Computed values

rhombohedral NaDySe2 (R-3m) by SCAN+rVV10 => calculated bandgap energy 0.00 eV
ScZrSnC (P63mc), (11-20) surface, 8.3 Å film by r2SCAN => calculated bandgap energy 0.00 eV
Cs2CaCdI6 (P-3m1), (10-10) surface, 21.4 Å film by HSE06 => calculated bandgap energy 3.50 eV
trigonal ScAg2InO4 (P-3m1), (10-10) face, film thickness 11.2 Å by HSE06 => calculated bandgap energy 2.00 eV
ScHfRhZn (P4mm), (110) surface, 6.9 Å film by HSE06 => calculated bandgap energy 0.00 eV
SrNi2Ga2, (001)-oriented slab, film thickness ~9 Å, plane indexed on the ordered lattice, Pt replacing the outermost Ni atoms by PBEsol => calculated bandgap energy 0.00 eV
monoclinic Ga2AsSb (P21), (100) face, film thickness 11.4 Å by r2SCAN => calculated bandgap energy 0.00 eV [measured: bulk GaAs0.5Sb0.5 (alloy, F-43m): band gap = 0.81 eV]
orthorhombic YbPd2Si (Pnma), (010) face, film thickness 10.3 Å by HSE06 => calculated bandgap energy 0.00 eV
tetragonal CrRh4 (I4/m), (110) face, film thickness 4.2 Å by PBEsol+SOC => calculated bandgap energy 0.00 eV
In3GaTe4, two-dimensional structure by PBEsol => calculated bandgap energy 1.47 eV
monoclinic Ba2TaN3 (C2/c) by HSE06 => calculated bandgap energy 3.00 eV
orthorhombic CaMgTi4O8 (Amm2) by AM05+U => calculated bandgap energy 0.00 eV
rhombohedral CaHgBr2 (R-3m), (11-20) face, film thickness 4.1 Å by HSE06 => calculated bandgap energy 3.80 eV
tetragonal KMnCl3 (P4/mbm) by HSE06 (remark: not the ground state) => calculated bandgap energy 3.91 eV
Ti2InN MAX phase, (11-20) face, film thickness 7.6 Å by LDA => calculated bandgap energy 0.00 eV [measured: bulk Ti2InN (Cr2AlC type, P63/mmc): band gap = 0 eV (a metal, no gap)]
IrNiO4 (P2/c), (001) surface, 5.0 Å film by HSE06 (remark: doubtful) => calculated bandgap energy 1.03 eV
hexagonal MnWIr6 (P-6m2) by r2SCAN (remark: not the ground state) => calculated bandgap energy 0.00 eV
tetragonal Al2GeSe (I-42d), (110) face, film thickness 4.1 Å by HSE06 => calculated bandgap energy 1.96 eV
Ni2Sn3, (0001)-oriented slab, thickness t ≈ 12 Å by PBEsol+DMFT => calculated bandgap energy 0.00 eV
MgNi2In4 (R-3m) by LDA => calculated bandgap energy 0.00 eV
orthorhombic Cu2SiTe3 (Fdd2), (010) face, film thickness 12.5 Å by SCAN+rVV10 (remark: doubtful: the gap is so narrow that the bands may be crossed or inverted) => calculated bandgap energy 0.09 eV
rhombohedral LiBa3SrBi3O12 (R-3m) by r²SCAN0 => calculated bandgap energy 3.00 eV
Mg2LaZn2, (100) film, about 9 Å thick (on the ordered crystal's own axes), with Sc for the outermost La by HSE06 => calculated bandgap energy 0.00 eV
Zr2SbP (P63/mmc), (11-20) surface, 3.8 Å film by HSE06 => calculated bandgap energy 0.00 eV